Simulation summary

compound	symmetry	functional	result
TiTaNiPd	P4mm	r2SCAN	electron occupation of the 3d subshell per titanium atom 2.8; centre of gravity of the occupied Ti 3d states with respect to the Fermi energy -1.80 eV; electron occupation of the 5d subshell per tantalum atom 4.1; centre of gravity of the occupied Ta 5d states with respect to the Fermi energy -2.36 eV; electron occupation of the 3d subshell per nickel atom 8.8; centre of gravity of the occupied Ni 3d states with respect to the Fermi energy -2.03 eV
YSc₂RhIn₃Ge₂	Amm2	r2SCAN	electron occupation of the 5s subshell per indium atom 1.0; centre of gravity of the occupied In 5s states with respect to the Fermi energy -6.75 eV; electron occupation of the 5p subshell per indium atom 2.2; centre of gravity of the occupied In 5p states with respect to the Fermi energy -3.79 eV; electron occupation of the 4s subshell per germanium atom 1.3; centre of gravity of the occupied Ge 4s states with respect to the Fermi energy -9.28 eV
Pr₃Pt₂	R-3	r2SCAN	electron occupation of the 5d subshell per praseodymium atom 2.1; centre of gravity of the occupied Pr 5d states with respect to the Fermi energy -2.21 eV; electron occupation of the 5d subshell per platinum atom 9.0; centre of gravity of the occupied Pt 5d states with respect to the Fermi energy -3.49 eV
NaAgZnCl₄	Imma	r2SCAN	electron occupation of the 4d subshell per silver atom 9.9; occupied Ag 4d band centre relative to the VBM -1.60 eV; electron occupation of the 3d subshell per zinc atom 10; occupied Zn 3d band centre relative to the VBM -5.99 eV; electron occupation of the 3p subshell per chlorine atom 5.7; occupied Cl 3p band centre relative to the VBM -2.53 eV